According to rVV10, ZrTi$_{2}$SSe$_{5}$ in P3m1, No. 156 has an E$_{f}$ of -1.20 eV per atom. At the LDA level, KAgTe in P-62m (remark: doubtful: it includes the strain energy of another functional's geometry) shows an E$_{f}$ of -0.54 eV per atom. According to RPA@r²SCAN, CaSnP2O8 in C2/m has an E$_{f}$ of -2.54 eV per atom. At the LDA level, Ga$_{4}$Te$_{5}$Se in Cm, No. 8 shows an E$_{f}$ of -0.23 eV per atom. At the r2SCAN level, Sc$_{3}$Zr in Pmm2, No. 25 shows an E$_{f}$ of 0.00 eV per atom. According to r²SCAN+D3(BJ), Li$_{3}$NbO$_{4}$ in I-42m, No. 121 (remark: doubtful: it includes the strain energy of another functional's geometry) has an E$_{f}$ of -2.61 eV per atom. According to optB88-vdW, La2RuCuC in P4/mmm (remark: doubtful: it includes the strain energy of another functional's geometry) has an E$_{f}$ of -0.27 eV per atom. At the BEEF-vdW level, Sr2CdSn3 in Cm shows an E$_{f}$ of -0.47 eV per atom. At the HSE06 level, AgCuHgSiSe$_{4}$ in I-4, No. 82 shows an E$_{f}$ of -0.39 eV per atom. At the RPA@r²SCAN level, Cu$_{2}$HgO$_{3}$ in R-3m, No. 166 shows an E$_{f}$ of -0.44 eV per atom. According to PBEsol, HfMo$_{2}$C$_{3}$ in P-3m1, No. 164 has an E$_{f}$ of -0.31 eV per atom. At the r2SCAN level, CsLaSeTe in R3m, No. 160 shows an E$_{f}$ of -1.93 eV per atom. At the PBEsol level, PbGeSTe in Cm, No. 8 shows an E$_{f}$ of -0.29 eV per atom. At the PET-MAD-S 1.6 (machine-learned potential) level, Zr$_{2}$CN$_{4}$ in P-3m1, No. 164 shows an E$_{f}$ of -1.34 eV per atom. According to vdW-DF-cx, Zn2InAl2 in I4/mmm has an E$_{f}$ of 0.07 eV per atom. At the rSCAN level, InAl$_{3}$PSb$_{3}$ in R3m, No. 160 (remark: doubtful: it includes the strain energy of another functional's geometry) shows an E$_{f}$ of -0.31 eV per atom. According to vdW-DF-C09, HgAg2SiS4 in I-42m has an E$_{f}$ of -0.45 eV per atom. At the MACE-MPA-0 (machine-learned potential) level, MgGa$_{2}$Se$_{4}$ in Fd-3m, No. 227 shows an E$_{f}$ of -0.65 eV per atom. According to PBEsol, TaSnSe$_{2}$ in P-6m2, No. 187 has an E$_{f}$ of -0.67 eV per atom. According to r²SCAN+D3(BJ), Ag2Au2Br3Cl5 in P1 has an E$_{f}$ of -0.53 eV per atom. At the SCAN level, In$_{4}$N$_{3}$Sb in R3m, No. 160 (remark: doubtful: it includes the strain energy of another functional's geometry) shows an E$_{f}$ of 0.05 eV per atom. According to MACE-MPA-0 (machine-learned potential), Y$_{3}$Fe$_{2}$Zn in P4/mmm, No. 123 (remark: doubtful: it relaxed to a cell whose proportions differ from the given one's by over 8%) has an E$_{f}$ of 0.00 eV per atom. According to PBEsol, MoZr$_{2}$TiN$_{4}$ in Pmm2, No. 25 has an E$_{f}$ of -1.50 eV per atom. At the PET-OMAD-S (machine-learned potential) level, Ta2Nb4Mo3W3 in I4/mmm shows an E$_{f}$ of -0.08 eV per atom.